Computed values

Task: estimate the DFT (PBEsol) result for NaCdTeI [R3m].
Answer: frequency of the lowest Γ-point optical mode (negative values denote imaginary frequencies) 19.18 cm^-1, average ε∞ 6.690 and n∞ (orientational average) 2.587

Q: What does LAK give for PdB [P-3m1]?
A: The DOS within ~0.2 eV of EF is 0.092 states/eV per atom.

Q: What does rVV10 give for LuFClI [R3m]?
A: The electron effective mass m* is 0.71 m_e.

Task: estimate the DFT (PBEsol) result for LaPt3Al2 [P6/mmm].
Answer: enthalpy of formation -1.1 eV per atom

Q: What does DFT-LDA give for LiCa4B3N6 [Im-3m] (remark: without LO-TO splitting)?
A: The highest optical phonon frequency at Γ is 1772 cm^-1.

Q: What does r2SCAN-L give for CaAuRuSi2 [I-4m2]?
A: The DOS within ~0.2 eV of EF is 0.527 states/eV per atom.

Q: What does DFT (r2SCAN) give for orthorhombic RuB2 (+1.5% shear strain between [001] and [100]) (remark: without LO-TO splitting)?
A: The highest optical phonon frequency at Γ is 833 cm^-1.

Task: estimate the vdW-DF-cx result for Rb2InScS4 [P-3m1].
Answer: volume per atom 24 Å^3/atom

Q: What does DFT (r2SCAN) give for Pb2MgN6C6O6 [R-3]?
A: The calculated lowest direct band-gap energy E_dir is 4.234 eV.

Q: What does DFT-LDA give for Ba2SrCl6 [P-62m]?
A: The elastic stiffness coefficient c13 is 34.94 GPa, the elastic stiffness coefficient c33 is 67.72 GPa, the elastic stiffness coefficient c44 is 24.43 GPa, the Poisson's ratio (Voigt–Reuss–Hill average) is 0.309, the aggregate compressional wave velocity VP is 4.359 km/s and the transverse elastic wave velocity in the polycrystal is 2.292 km/s.

Task: estimate the evGW0@r2SCAN result for Ti2PtNiGe2 [R3m].
Answer: calculated lowest direct band-gap energy E_dir 1.615 eV

Task: estimate the DFT (PBEsol) result for Ca6Ge2O [Fm-3m] (remark: without LO-TO splitting).
Answer: highest optical phonon frequency at Γ 353 cm^-1